Si0.5Ge0.5(100)-(2×1) with its dimer atoms each bearing one H, etch step (*Si)2(*SiH)GeH + HF(g) → (*Si)(*SiH)GeHF + *SiH (HF breaking the Ge-Si back bond), at a site where one Ge atom starts bonded to H at 1.54, Si at 2.40, Si at 2.41, Si at 2.44 Å, 1.22 nm² cell; ωB97M-V//r2SCAN+rVV10 with a CCSD(T) cluster correction (remark: r2SCAN+rVV10 missed its lab check on barriers; a lower path may exist; one random arrangement of the alloy); Ea from the adsorbed state 2.23 eV; energy of the transition state relative to the isolated reactants 2.05 eV; reverse activation energy 1.61 eV; overall barrier height, max(Ej − Ei) for state j after state i 2.23 eV